DFT results

[hybrid DFT (HSE06)] intermetallic Ni3InSn2 (space group P6/mmm), -3% biaxial strain parallel to (0001): lowest ω_opt(Γ) (< 0 if imaginary) = 78.54 cm⁻¹
[hybrid DFT (HSE06)] intermetallic Mg3Lu (space group Fm-3m): lowest ω_opt(Γ) (< 0 if imaginary) = 154.3 cm⁻¹
[DFT (PBEsol)] ZrSn2 (space group I4/mcm): lowest ω_opt(Γ) (< 0 if imaginary) = 53.95 cm⁻¹
[rVV10] NiO2F2 (space group P-1), ε_[010] = +2.4%, uniaxial: lowest ω_opt(Γ) (< 0 if imaginary) = 145.6 cm⁻¹
[DFT (r2SCAN)] HgCdSe2 (mercury cadmium selenide) (space group Pmc21): lowest ω_opt(Γ) (< 0 if imaginary) = 19.02 cm⁻¹
[r²SCAN+D3(BJ)] In3Ga3SSe5 (space group Cm), +0.5% biaxial strain parallel to (001): lowest ω_opt(Γ) (< 0 if imaginary) = 46.75 cm⁻¹
[DFT (r2SCAN)] Na2La4Ta2S11O (space group P1), pressure: 3 GPa: lowest ω_opt(Γ) (< 0 if imaginary) = 41.90 cm⁻¹, average electronic part of the relative permittivity = 7.229, long-wavelength index of refraction (isotropic average) = 2.689
[SevenNet-l3i5 (machine-learned potential)] Sn2GeSi9 (space group P3m1), ε_[0001] = +2.4%, uniaxial: lowest ω_opt(Γ) (< 0 if imaginary) = 37.55 cm⁻¹
[DFT-LDA] Pb3Si (lead silicide) (space group Pmma): lowest ω_opt(Γ) (< 0 if imaginary) = 15.35 cm⁻¹
[DFT (r2SCAN)] Cd5S2Se3 (space group R3m), -1% biaxial strain in the (0001) plane: lowest ω_opt(Γ) (< 0 if imaginary) = 24.25 cm⁻¹
[DFT (r2SCAN)] BeCuAs (beryllium copper arsenide) (space group R-3m): lowest ω_opt(Γ) (< 0 if imaginary) = 48.52 cm⁻¹, lattice thermal conductivity at 300 K, averaged over x, y and z = 1.578 W/mK, 300 K lattice thermal conductivity (LTC) transverse to the c axis = 1.675 W/mK, c-axis lattice thermal conductivity at 300 K = 1.385 W/mK, orientation-averaged phonon thermal conductivity at 300 K for isotopically pure material = 1.579 W/mK
[DFT (PBEsol)] CrCuTe4 (chromium copper telluride) (space group P2/m), -3% biaxial strain parallel to (100): lowest ω_opt(Γ) (< 0 if imaginary) = 54.78 cm⁻¹
[hybrid DFT (HSE06)] intermetallic Nb4Mo3Pt (space group Pmmm), +1.5% biaxial strain parallel to (001): lowest ω_opt(Γ) (< 0 if imaginary) = 88.50 cm⁻¹
[DFT (PBEsol)] LaNiAl4Ge2 (space group R-3m): lowest ω_opt(Γ) (< 0 if imaginary) = 81.15 cm⁻¹
[DFT (PBEsol)] intermetallic Rh7Ga (space group Fm-3m): lowest ω_opt(Γ) (< 0 if imaginary) = 115.8 cm⁻¹
[DFT (PBEsol)] LuAl2N3 (lutetium aluminum nitride) (space group Imm2): lowest ω_opt(Γ) (< 0 if imaginary) = 157.3 cm⁻¹, average electronic part of the relative permittivity = 5.697, long-wavelength index of refraction (isotropic average) = 2.387
[hybrid DFT (HSE06)] intermetallic Mo2Al (space group I4/mcm): lowest ω_opt(Γ) (< 0 if imaginary) = 112.9 cm⁻¹
[Stillinger-Weber (force field)] Cd2Zn2STe2Se (space group Pm): lowest ω_opt(Γ) (< 0 if imaginary) = 68.89 cm⁻¹
[DFT (PBEsol)] YRh2PtB (yttrium rhodium platinum boride) (space group P4/mmm): lowest ω_opt(Γ) (< 0 if imaginary) = 82.42 cm⁻¹
[DFT (PBEsol)] intermetallic Hf2TaNi (space group P4/mmm): lowest ω_opt(Γ) (< 0 if imaginary) = 91.50 cm⁻¹
[DFT (r2SCAN)] MgZn4SSe4 (space group R3m): lowest ω_opt(Γ) (< 0 if imaginary) = 35.37 cm⁻¹
[DFT (r2SCAN)] FrCs2I3Br6 (space group C2/m), constrained to the FrCs2I3Cl6 lattice: lowest ω_opt(Γ) (< 0 if imaginary) = 29.40 cm⁻¹, average electronic part of the relative permittivity = 3.940, long-wavelength index of refraction (isotropic average) = 1.985
[DFT (r2SCAN)] intermetallic NbNi2 (space group Immm): lowest ω_opt(Γ) (< 0 if imaginary) = 169.4 cm⁻¹
[PET-OMAD-S (machine-learned potential)] RuB (space group P-6m2), +3.6% biaxial strain in the (11-20) plane, other dimensions held: lowest ω_opt(Γ) (< 0 if imaginary) = 483.8 cm⁻¹
[PET-OMat-S (machine-learned potential)] CdPtSn2O6 (cadmium platinum tin oxide) (space group Cmmm): lowest ω_opt(Γ) (< 0 if imaginary) = 61.88 cm⁻¹
[DFT (r2SCAN)] Y2C electride, +1.6% biaxial (0001) strain at constant perpendicular cell length: lowest ω_opt(Γ) (< 0 if imaginary) = 124.8 cm⁻¹
[PET-OMAD-S (machine-learned potential)] Y2Tl2SSe3 (space group P3m1): lowest ω_opt(Γ) (< 0 if imaginary) = 33.43 cm⁻¹
[DFT (PBEsol)] intermetallic MnAg2 (space group P4/nmm), constrained to the TiAg2 lattice: lowest ω_opt(Γ) (< 0 if imaginary) = 50.37 cm⁻¹
[hybrid DFT (HSE06)] VRu2Zn (space group P4/mmm), at 12 GPa: lowest ω_opt(Γ) (< 0 if imaginary) = 125.1 cm⁻¹
[PET-MAD-S 1.6 (machine-learned potential)] intermetallic CaTiPt2Ga (space group I-4m2): lowest ω_opt(Γ) (< 0 if imaginary) = 102.3 cm⁻¹
[PET-OMat-S (machine-learned potential)] V2B3 (vanadium boride) (space group Cmcm), ε_[100] = +2%, uniaxial: lowest ω_opt(Γ) (< 0 if imaginary) = 181.8 cm⁻¹
[DFT (PBEsol)] LiCa2PSe (space group P4/mmm), -3% biaxial strain parallel to (001): lowest ω_opt(Γ) (< 0 if imaginary) = -77.07 cm⁻¹